Simulation summary

Within r²SCAN+rVV10 with HSE06 band edges, an I4<sub>1</sub>/a CaWO<sub>4</sub>(001)/P-3m1 Ag<sub>2</sub>BaS<sub>2</sub>(0001) junction is found to have a VBM of CaWO<sub>4</sub> relative to Ag<sub>2</sub>BaS<sub>2</sub> of -3.16 eV and a CBM of CaWO<sub>4</sub> relative to Ag<sub>2</sub>BaS<sub>2</sub> of 0.43 eV.

Within r²SCAN with HSE06 band edges, LaRh3 on AlN(10-10) (remark: this method failed its lab check) is found to have a Φ<sub>Bn</sub> of 3.01 eV and a Φ<sub>Bp</sub> of 2.59 eV.

Within HSE06 + SOC, Ga<sub>0.25</sub>Al<sub>0.75</sub>Sb/Ga<sub>0.25</sub>In<sub>0.75</sub>As grown on AlP<sub>0.0625</sub>Sb<sub>0.9375</sub>(001) is found to have a CBM of Ga0.25In0.75As relative to Ga0.25Al0.75Sb of -1.395 eV, a VBM of Ga0.25Al0.75Sb relative to Ga0.25In0.75As of 0.195 eV, a calculated E<sub>g</sub>(Ga0.25Al0.75Sb) of 1.369 eV and a calculated E<sub>g</sub>(Ga0.25In0.75As) of 0.169 eV.

Within r²SCAN+rVV10, P6<sub>3</sub>/mmc Os(0001) with a Pm-3m YbIn(111) overlayer is found to have a work of interfacial separation of 3.04 J m-2, a closest atomic contact across the interface of 2.78 Å and a contact potential V<sub>c</sub> of -1.30 eV.

Within r²SCAN+rVV10 with HSE06 band edges, P-4m2 InGaSb2(112) [zincblende (110)] on Ia-3 Y2O3(110) is found to have a VBM of InGaSb<sub>2</sub> relative to Y<sub>2</sub>O<sub>3</sub> of 3.11 eV and a CBM of InGaSb<sub>2</sub> relative to Y<sub>2</sub>O<sub>3</sub> of -2.46 eV.

Within r²SCAN+rVV10 with HSE06 band edges, Fd-3m C(111) with a P6<sub>3</sub>/mmc TaS<sub>2</sub>(0001) overlayer (remark: this method failed a lab check: a barrier's change between two metals on one substrate) is found to have a Φ<sub>Bn</sub> of 3.32 eV and a Φ<sub>Bp</sub> of 1.98 eV.

SrHf<sub>0.5</sub>Zr<sub>0.5</sub>O<sub>3</sub>/SrSnO<sub>3</sub> grown on SrSnO<sub>3</sub>(001) was studied in a dielectric-dependent hybrid + SOC, where its VBM of SrHf0.5Zr0.5O3 relative to SrSnO3 equals 0.105 eV, its calculated E<sub>g</sub>(SrHf0.5Zr0.5O3) equals 6.139 eV and its calculated E<sub>g</sub>(SrSnO<sub>3</sub>) equals 4.281 eV.

Within r²SCAN+rVV10, I-42d CuInSe2(101) on I-42d CdGeAs2(101), fit 2 is found to have a work of separation (WoS) of 0.73 J m-2, a minimum atom–atom separation across the interface of 2.57 Å and an interface dipole of 0.12 eV.

Within r²SCAN+rVV10, Fm-3m CaF<sub>2</sub>(110) with a P-31m SrSb<sub>2</sub>O<sub>6</sub>(11-20) overlayer is found to have a work of interfacial separation of 0.93 J m-2, a closest atomic contact across the interface of 2.03 Å and an interface dipole of 2.05 eV.

amorphous Hf<sub>2</sub>Pr<sub>2</sub>O<sub>7</sub> on GaN was studied in r²SCAN (remark: a learned potential made the glass), where its mass density of the insulator equals 7.497 g/cc and its electronic contribution to the insulator's dielectric constant equals 4.016.

Within r²SCAN+rVV10 with HSE06 band edges, a F-43m AlP(100)/I-42m Cu<sub>2</sub>WS<sub>4</sub>(001) junction is found to have a VBM of AlP relative to Cu<sub>2</sub>WS<sub>4</sub> of 1.50 eV and a CBM of AlP relative to Cu<sub>2</sub>WS<sub>4</sub> of 1.46 eV.

MgCu2 on Si(001) was studied in r²SCAN, where its interface energy equals 0.88 J m-2.

Within HSE06 + SOC, Al<sub>0.3125</sub>In<sub>0.6875</sub>Sb/InSb grown on InSb(001) is found to have a CBM of InSb relative to Al0.3125In0.6875Sb of -0.314 eV, a VBM of Al0.3125In0.6875Sb relative to InSb of -0.057 eV, a calculated E<sub>g</sub>(Al0.3125In0.6875Sb) of 0.448 eV and a calculated E<sub>g</sub>(InSb) of 0.077 eV.

Within r²SCAN+rVV10, P-4m2 AlGaAs<sub>2</sub>(100) [zincblende (110)] with a Fm-3m Fe<sub>3</sub>Si(110) overlayer (remark: this method failed a lab check: work of separation) is found to have a work of interfacial separation of 2.36 J m-2.

Within r²SCAN+rVV10 with HSE06 band edges, a P-3c1 Mg<sub>4</sub>Ta<sub>2</sub>O<sub>9</sub>(0001)/R-3c Ga<sub>2</sub>O<sub>3</sub>(0001) junction is found to have a VBM of Mg<sub>4</sub>Ta<sub>2</sub>O<sub>9</sub> relative to Ga<sub>2</sub>O<sub>3</sub> of -0.64 eV and a CBM of Mg<sub>4</sub>Ta<sub>2</sub>O<sub>9</sub> relative to Ga<sub>2</sub>O<sub>3</sub> of 0.62 eV.

the interface between K(110) and SrO(110) was studied in r²SCAN+rVV10 with HSE06 band edges, where its Φ<sub>Bn</sub> equals 0.85 eV.

Within r²SCAN, Al<sub>3</sub>Ir/amorphous Al<sub>2</sub>O<sub>3</sub> (remark: a learned potential made the glass) is found to have a work function Φ of the detached electrode of 4.120 eV and a rigid work of separation of 1.707 J m-2.

Cl as an interstitial at the interface of NiSi(100) on Si(111) (0.65×10¹⁴ per cm²) was studied in r²SCAN (remark: another sort of site lies lower; an idealized interface; this method failed its lab check), where its change in n-type Schottky barrier height (doped − undoped) equals 0.08 eV.

Ag(001) on ZrO2(001) (baddeleyite structure) was studied in r²SCAN+rVV10 (remark: this method failed a lab check: a work of adhesion's change between two substrates), where its work of separation (WoS) equals 0.78 J m-2, its work of adhesion (capped at twice the metal surface energy) equals 0.78 J m-2 and its Young contact angle θ<sub>Y</sub> equals 113 deg. Experiment gives Ag on ZrO2 a work of adhesion of 0.43 J/m² (liquid metal).

Within r²SCAN, the Si(110)/Y<sub>5</sub>Sn<sub>3</sub> interface is found to have an interface energy of 0.25 J m-2.

In(101) on Sn-ended SrSnO3(010) (orthorhombic perovskite structure) was studied in r²SCAN+rVV10 with HSE06 band edges, where its Φ<sub>Bn</sub> equals 0.46 eV.

the Ge(001)/Au<sub>2</sub>Ga interface was studied in r²SCAN with HSE06 band edges (remark: this method failed its lab check), where its Φ<sub>Bn</sub> equals 0.64 eV and its Φ<sub>Bp</sub> equals 0.01 eV.

P2<sub>1</sub>/c ZrO<sub>2</sub>(111) with a Fm-3m ScSb(100) overlayer was studied in r²SCAN+rVV10 with HSE06 band edges (remark: this method failed a lab check: a barrier's change between two metals on one substrate), where its Φ<sub>Bn</sub> equals 0.84 eV and its Φ<sub>Bp</sub> equals 4.37 eV.

Al0.0625Ga0.9375Sb/InAs on InP0.5625Sb0.4375(001) was studied in HSE06 + SOC, where its CBM of InAs relative to Al<sub>0.0625</sub>Ga<sub>0.9375</sub>Sb equals -0.854 eV, its VBM of Al<sub>0.0625</sub>Ga<sub>0.9375</sub>Sb relative to InAs equals 0.502 eV, its calculated E<sub>g</sub>(Al<sub>0.0625</sub>Ga<sub>0.9375</sub>Sb) equals 0.526 eV and its calculated E<sub>g</sub>(InAs) equals 0.173 eV.

Within r²SCAN+rVV10 with HSE06 band edges, C2/m As<sub>2</sub>Te<sub>3</sub>(100) with a P6<sub>3</sub>/mmc V<sub>2</sub>GaC(0001) overlayer (remark: this method failed a lab check: a barrier's change between two metals on one substrate) is found to have a Φ<sub>Bn</sub> of 0.04 eV and a Φ<sub>Bp</sub> of 0.63 eV.

Within r²SCAN, crystalline NbW/amorphous ZrO<sub>2</sub> (remark: a learned potential made the glass; this method failed its lab check) is found to have an effective workfunction Φ<sub>eff</sub> of 3.815 eV.

Within r²SCAN+rVV10 with HSE06 band edges, Amm2 BaTiO<sub>3</sub>(100) with an I4/mmm SrGa<sub>4</sub>(112) overlayer (remark: this method failed a lab check: a barrier's change between two metals on one substrate) is found to have a Φ<sub>Bn</sub> of 0.20 eV and a Φ<sub>Bp</sub> of 3.32 eV.

a vertical W<sub>0.75</sub>Mo<sub>0.25</sub>S<sub>2</sub>/WSe<sub>2</sub> heterostructure of monolayers was studied in r²SCAN+rVV10, where its E<sub>bind</sub> equals 17.73 meV/Å^2, its vdW gap width equals 3.50 Å and its interface dipole equals 0.02 eV.

Within r²SCAN+rVV10 with HSE06 band edges, I-42d CdGeAs<sub>2</sub>(101) with a Fd-3m NdMg<sub>2</sub>(100) overlayer (remark: this method failed a lab check: a barrier's change between two metals on one substrate; 4f levels left out) is found to have a Φ<sub>Bn</sub> of 0.20 eV and a Φ<sub>Bp</sub> of 0.26 eV.

Fm-3m VH2(110) on P42/mnm GeO2(110) was studied in r²SCAN+rVV10 with HSE06 band edges (remark: this method failed a lab check: a barrier's change between two metals on one substrate), where its Φ<sub>Bn</sub> equals 0.75 eV and its Φ<sub>Bp</sub> equals 3.00 eV.

Al solute in Cu at 850 K was studied in r²SCAN, where its grain boundary segregation free energy equals -0.149 eV, its segregation energy at the most favorable site equals -0.232 eV and its misfit volume ΔV equals 2.638 Å^3.

the Si(110)/GdSi<sub>2</sub> interface, with S segregation was studied in r²SCAN with HSE06 band edges (remark: this method failed its lab check; 4f levels left out), where its Φ<sub>Bn</sub> equals 0.73 eV and its Φ<sub>Bp</sub> equals 0.39 eV.